Simulation summary

ordered Mg₀.₄Cd₀.₆Se (#36), temperature: 300 by r2SCAN meta-GGA → lattice thermal conductivity in its best direction at 300 K by the Boltzmann equation in r2SCAN 4.49 W/(m K), mean lattice thermal conductivity with one isotope of each element at 300 K by the Boltzmann equation in r2SCAN 3.77 W/(m K), share of the heat-carrying phonons' scattering that is by four-phonon collisions at 300 K by the Boltzmann equation in r2SCAN 16.1 %, free path beyond which half of the heat is carried at 300 K by the Boltzmann equation in r2SCAN 155.3 nm, lattice thermal conductivity along a at 300 K by the Boltzmann equation in r2SCAN 3.20 W/(m K), lattice thermal conductivity along b at 300 K by the Boltzmann equation in r2SCAN 3.42 W/(m K)
Ba₄Ag₃Mn₂O₄S₄ (#72) by r2SCAN meta-GGA → volume 19.4 Å³ per atom
Th₂N₂S (#164) by HSE06 hybrid DFT → calculated least direct gap 2.60 eV
Ta2NbB4 (Immm) by r2SCAN, with independent particles → film's extinction coefficient k at 365 nm 2.51, film's refractive index n at 365 nm 2.80
LiCaUF8 (I-4) by r2SCAN+U → density 4.86 g/cm³, energy above competing phases 56 meV/atom
TiNb₅ (#12) by r2SCAN meta-GGA → formation energy 0.01 eV per atom
BaSbSe₂F (#2) by r2SCAN+rVV10 → magnetic moment 0.00 μB per atom
Sn2Te5 (C2/m), gap: own, wavelength: 365, period: 100, width: 30, height: 150 by r2SCAN, with independent particles → film's refractive index n at 365 nm 2.34, film's extinction coefficient k at 365 nm 3.03